Computed values

quartz-type germania, P_Ge-Y_Ge, charge +1, spin 1/2, about C1 symmetry, nucleus: Ge with 4 O at 1.71 to 1.77 Å, 4.04 Å from the atom with the most spin by PBEsol on HSE06 geometries (remark: a lower, rearranged state exists) → germanium-73 quadrupole coupling constant (QCC) 25.2 MHz, spin density integrated over the atom's Voronoi cell 0.000 electrons